r²SCAN+rVV10 predicts that orthorhombic BaCuGdS$_{2}$Se in Cmcm has a Neel temperature of 1.4 K, a mean field temperature of 3.8 K, a Curie Weiss temperature of -4.9 K, a magnon bandwidth of 0.28 meV and a fastest magnon speed of 0.15 km/s.
r2SCAN predicts that cubic GdHO in F-43m has a Neel temperature of 3.5 K, a mean field temperature of 10 K, a Curie Weiss temperature of -34 K, a magnon bandwidth of 1.1 meV and a fastest magnon speed of 0.43 km/s.